Calculations on a (100) film of Mn3Ga2Al2 (about 8 Å thick (on the ordered crystal's own axes)) with vdW-DF-cx yield an electronic DOS in a window of about ±0.2 eV centered on the Fermi energy of 0.660 states/eV per atom, an electron spin polarization in an energy window around E_F of -0.22 % and a highest spin moment of any atom of 3.008 μ_B.
With optPBE-vdW, we obtain for a (001)-oriented film of ZnSr (approximately 12 Å thick, with Hg on the outermost Zn sites) an electronic DOS in a window of about ±0.2 eV centered on the Fermi energy of 0.956 states/eV per atom.
With DFT-r2SCAN, we obtain for the (11-20) Ir surface (R-3m, rhombohedral) (10.8 Å thick) an electronic DOS in a window of about ±0.2 eV centered on the Fermi energy of 1.122 states/eV per atom.
With DFT-HSE06, we obtain for the (110) surface of TaPt (P4/mmm) (17.8 Å film) an electronic DOS in a window of about ±0.2 eV centered on the Fermi energy of 0.491 states/eV per atom.
Calculations on the (10-11) Au2Ca4Ge surface (R-3m, rhombohedral) (12.9 Å thick) with DFT-r2SCAN yield an electronic DOS in a window of about ±0.2 eV centered on the Fermi energy of 0.409 states/eV per atom.
Calculations on the (110) PtCuSb surface (F-43m, cubic) (6.4 Å thick) with AM05 yield an electronic DOS in a window of about ±0.2 eV centered on the Fermi energy of 0.368 states/eV per atom.
With DFT-r2SCAN, we obtain for Ni2HfB2 (I4/mmm, tetragonal) an electronic DOS in a window of about ±0.2 eV centered on the Fermi energy of 0.511 states/eV per atom.
With DFT-r2SCAN, we obtain for the (10-10) surface of Sr6RhGa2 (P-62m) (15.3 Å film) an electronic DOS in a window of about ±0.2 eV centered on the Fermi energy of 0.766 states/eV per atom.
Calculations on the (110) surface of V4MnAl (P4/mmm) (4.2 Å film) with r²SCAN+rVV10 yield an electronic DOS in a window of about ±0.2 eV centered on the Fermi energy of 1.568 states/eV per atom.
Calculations on the (100) surface of Sc2Pd2Sn (P4/mbm) (11.2 Å film) with DFT-PBEsol yield an electronic DOS in a window of about ±0.2 eV centered on the Fermi energy of 0.562 states/eV per atom.
With SG4, we obtain for the (10-11) Pt6CaB2 surface (P6/mmm, hexagonal) (14.4 Å thick) an electronic DOS in a window of about ±0.2 eV centered on the Fermi energy of 0.396 states/eV per atom.
Calculations on the (110) Pd2Mo surface (Cmcm, orthorhombic) (8.3 Å thick) with SOGGA yield an electronic DOS in a window of about ±0.2 eV centered on the Fermi energy of 1.071 states/eV per atom.
With DFT-PBEsol, we obtain for the (001) surface of Au6Ag5In (Immm) (18.2 Å film) an electronic DOS in a window of about ±0.2 eV centered on the Fermi energy of 0.294 states/eV per atom.
With DFT-PBEsol, we obtain for the (10-10) InZnCa surface (P-62m, hexagonal) (12.6 Å thick) an electronic DOS in a window of about ±0.2 eV centered on the Fermi energy of 0.535 states/eV per atom.
Calculations on W4Ta2Ti (C2/m, monoclinic) with DFT-PBEsol yield an electronic DOS in a window of about ±0.2 eV centered on the Fermi energy of 0.777 states/eV per atom.
With DFT-HSE06, we obtain for the (11-20) Sc2YN surface (R-3m, rhombohedral) (8.1 Å thick) an electronic DOS in a window of about ±0.2 eV centered on the Fermi energy of 0.696 states/eV per atom.